Computed values

According to r2SCAN meta-GGA, the (11-20) surface of Pb3Lu2O6 (R-3c) has a surface energy per unit area of 0.3 J m-2. According to r2SCAN meta-GGA, Mo2HfCrBa4O12 (R-3m, #166) has a total magnetic moment per atom of 0.0 μB per atom. According to AMSET without the carriers' screening of phonons (r²SCAN's bands fitted to HSE06's, with spin-orbit coupling), marcasite-type ruthenium diantimonide has an n-type carrier mobility at 900 K computed with AMSET of 27 cm²/Vs, a peak n-type thermoelectric power factor S²σ at 900 K from AMSET of 30.9 μW/(cm K²), a Seebeck coefficient calculated with AMSET at 900 K and an electron concentration of 10¹⁹ cm⁻³ of -177 uV/K, a zT_max (n-type, 900 K, assumed κ_lat) of 1.36, an electron mobility μe at 900 K along the second-highest-mobility axis (AMSET) of 30 cm²/Vs and a 1/τ_POP (electrons, pure crystal, 900 K) of 88.6 per ps. According to Boltzmann equation in r²SCAN, AuSi3C4As (P3m1) (temperature: 300) has a directionally averaged lattice thermal conductivity κL at 300 K from the r2SCAN phonon BTE of 114.28 W m⁻¹ K⁻¹, a lattice thermal conductivity along the least conductive direction at 300 K (r2SCAN) of 43.85 W m⁻¹ K⁻¹, a κL,max/κL,min (r2SCAN, 300 K) of 3.4, a r2SCAN average phonon linewidth-to-frequency ratio at 300 K of 0.3 % and a fractional contribution of intermode tunnelling to κph at T = 300 K from the phonon Boltzmann equation in r2SCAN of 0.05 %.